InPS₂Se₂ in #1
functional: TASK
CBM effective mass: 1.16 m_0